According to SevenNet-l3i5+D3(BJ) (machine-learned potential), HfP2O6F2 in No. 164 has an enthalpy of formation of -2.81 eV/atom.
At the PET-OMAD-S (machine-learned potential) level, a neutral Ba vacancy defect (site 2 of 2) in BaPtZn in No. 194 (36-atom cell, from the pure elements) shows a defect formation enthalpy ΔHf of 3.00 eV.
According to HSEsol, the (0001) surface of Bi2Se3 in R-3c (13.0 Å film) (remark: doubtful: it includes the strain energy of another functional's geometry) has a surface energy γ of 0.34 J/m².
At the HSE level, a neutral N interstitial defect in CaNiCuSi2 in No. 119 (25-atom cell, from the pure elements) (remark: doubtful: it includes the strain energy of another functional's geometry) shows a defect formation enthalpy ΔHf of -0.77 eV.